Simulation summary

Calculations on corundum-type Mg<sub>4</sub>Ta<sub>2</sub>O<sub>9</sub> (temperature: 300, bands: hse06, carriers: holes, doping: 19) with strained cells' levels (r²SCAN, without spin-orbit coupling) yield a hole deformation potential Ξ<sub>h</sub> of 2.5 eV.
With HSE06+D3, we obtain for ScZr<sub>2</sub>O<sub>5</sub>Br [P2<sub>1</sub>/m] a theoretical smallest direct gap of 3.94 eV and a crystallographic density D<sub>x</sub> of 5.19 g cm⁻³.
Calculations on RbKPdTe2 [Imm2] with r²SCAN, of the electrons alone, at long wavelengths yield a birefringence magnitude of 1.377 and a refractive index n of 2.578.
With PBEsol, we obtain for niobium gallium carbide MAX phase a ρ(300 K) for 8 nm × 8 nm wire of 27.1 μΩ cm.
With r²SCAN+rVV10, we obtain for NiRhBi<sub>6</sub> [Pmc2<sub>1</sub>] a crystallographic density D<sub>x</sub> of 11.12 g cm⁻³, a decomposition energy (negative if stable) of 23 meV per atom, a crystal binding energy relative to isolated atoms of 3.32 eV/atom and a density of states at the Fermi level of 0.38 per eV per atom.
Calculations on CaPdCd [Pnma] with r²SCAN, from the optical spectrum yield a free-carrier plasma frequency ω<sub>p</sub> of 4.75 eV.
Calculations on BaCr2O7 [C2/c] with r²SCAN, of the electrons alone, at long wavelengths yield a refractive index n of 1.823 and a birefringence magnitude of 0.084.
Calculations on Th<sub>2</sub>Pd<sub>3</sub>Ge<sub>4</sub> [Amm2] with PBEsol yield a fully quasi-harmonic average linear thermal expansivity at 300 K using the PBEsol functional of 12.5 ppm/°C and a PBEsol thermal expansion mode cancellation ratio −α<sub>neg</sub>/α<sub>pos</sub> at 300 K of 0.0 %.
Calculations on Os<sub>3</sub>Ge<sub>7</sub> [Im-3m] with r²SCAN yield a total magnetic moment per atom of 0.00 μB per atom.
Calculations on K<sub>2</sub>CdTe<sub>2</sub> [Immm] with r²SCAN+rVV10 yield a crystallographic density D<sub>x</sub> of 4.15 g cm⁻³, a decomposition energy (negative if stable) of 151 meV per atom and a crystal binding energy relative to isolated atoms of 2.51 eV/atom.
Calculations on Ca<sub>2</sub>GaSi<sub>3</sub> [P3m1] with r²SCAN+rVV10 yield a crystallographic density D<sub>x</sub> of 3.14 g cm⁻³, a decomposition energy (negative if stable) of 37 meV per atom, a crystal binding energy relative to isolated atoms of 4.11 eV/atom and a density of states at the Fermi level of 0.33 per eV per atom.
Calculations on Li<sub>10</sub>Sc<sub>3</sub>TeBr<sub>17</sub> [P2/m] with r²SCAN yield an atomic volume of 24.9 Å3/atom.
With phonons alone in PBEsol, at 300 K, with spin-orbit coupling, we obtain for half-Heusler MgAuSn [F-43m] a ρ<sub>ph</sub>(300 K) with SOC of 8.41 μΩ cm and an electron mean free path at 300 K including spin-orbit coupling of 15.6 nm.
Calculations on Ca<sub>3</sub>Cu<sub>2</sub>FeN<sub>4</sub> [Pmmm] with r²SCAN yield an atomic volume of 14.2 Å3/atom.
With a calculation of effective masses (r²SCAN on HSE06's structure, without spin-orbit coupling), we obtain for stannite copper cadmium germanium selenide [I-42m] an average hole effective mass of 0.74 mₑ, an electron effective mass for density of states calculations of 0.05 mₑ, a m*<sub>e</sub> along the lightest axis of 0.05 mₑ, a heaviest principal electron mass of 0.06 mₑ, a vertical energy gap from the conduction band edge to the next band up of 1.87 eV and a m*<sub>DOS</sub>,h of 1.78 mₑ.
With r²SCAN+rVV10, we obtain for Cu2MgSnSe4 [I-42m] (element: Sn) a range of ¹¹⁹Sn Mössbauer isomer shifts across sites of 0.00 mm/s and a ¹¹⁹Sn quadrupole splitting of 0.01 mm/s.